Au4ZnCdSi2Se8 (Pm) by vdW-DF-cx (remark: doubtful: it includes the strain energy of another functional's geometry) -> energy of mixing from Au2CdSiSe4 and Au2ZnSiSe4 in the Pmn21 structure 1.696 meV/atom
rhombohedral ordered Mg$_{0.4}$Cd$_{0.6}$S$_{0.8}$Te$_{0.2}$ (R3m, No. 160) by r2SCAN+rVV10 -> computed band gap 0.79 eV
orthorhombic manganese iron boride (MnFeB$_{3}$) (Cmcm, No. 63), (0 0 1) face, 10.3 Å film by r2SCAN+rVV10 (remark: doubtful: it includes the strain energy of another functional's geometry) -> surface energy 2.90 J/m2
tetragonal Ti$_{2}$IrRhCo$_{2}$Al$_{2}$ (P$\bar{4}$m2, No. 115), neutral Al antisite on the Co site ($\mathrm{Al_{Co}}$) (site 1 of 2), 32-atom cell, from the pure elements by MACE-MPA-0 (machine-learned potential) -> defect formation energy 0.76 eV
tetragonal ordered In$_{0.2}$Al$_{0.8}$P$_{0.2}$Sb$_{0.8}$ (I$\bar{4}$, No. 82) by MACE-MPA-0+D3(BJ) (machine-learned potential) -> volume 27.6 Å³/atom
tetragonal NbV$_{4}$Mn$_{5}$ intermetallic (P4/mmm, No. 123), (1 0 1) face, 11.3 Å film by SevenNet-l3i5 (machine-learned potential) -> surface energy 2.82 J/m2
tetragonal Sr$_{2}$Pd intermetallic (I4/mcm, No. 140), (1 0 1) face, 10.1 Å film by r2SCAN+SOC -> work function 2.58 eV
rhombohedral PtPd$_{2}$Te$_{3}$Se$_{3}$ (R3, No. 146) by DFT-LDA -> density of states within about 0.2 eV of the Fermi level 0.445 states/eV per atom
Au4Ag5 (I4/mmm), (110) surface, 6.1 Å film by r2SCAN meta-GGA -> surface energy 0.98 J/m2
trigonal Y$_{3}$IrPd$_{2}$Al$_{3}$ intermetallic (P31m, No. 157), neutral Al antisite on the Y site ($\mathrm{Al_{Y}}$), 27-atom cell by HSE06 hybrid DFT -> density of states within about 0.4 eV of the Fermi level 0.512 states/eV per atom
cubic AgBC$_{4}$N$_{4}$ (P$\bar{4}$3m, No. 215), Au dopant on a B site ($\mathrm{Au_{B}}$), 1 in 4 by DFT (PBEsol) -> substitution energy 3.37 eV
rhombohedral scandium hafnium nitride (ScHfN$_{2}$) (R$\bar{3}$m, No. 166) by DFT (PBEsol) -> energy of formation -2.06 eV/atom
AlBNP (Pmc21) by HSE06 hybrid DFT -> computed widest gap near the Fermi level 1.584 eV, computed gap between filled and empty levels 1.584 eV
orthorhombic Sr$_{3}$PtAlIn$_{2}$Sn$_{2}$ (Amm2, No. 38) by r2SCAN meta-GGA -> density of states within about 0.4 eV of the Fermi level 0.416 states/eV per atom, energy of mixing from Sr3PtIn3Sn2 and Sr3PtAl3Sn2 in the P-62m structure -0.440 meV/atom
rhombohedral Hf$_{2}$MoFe$_{3}$ intermetallic (R$\bar{3}$m, No. 166), neutral Mo antisite on the Hf site ($\mathrm{Mo_{Hf}}$), 24-atom cell, from the pure elements by DFT (PBEsol) (remark: not the ground state) -> defect formation energy 1.20 eV
tetragonal Ga$_{2}$VPO$_{8}$ (P$\bar{4}$, No. 81) by DFT (PBEsol) -> mean electron mass 2.78 m_e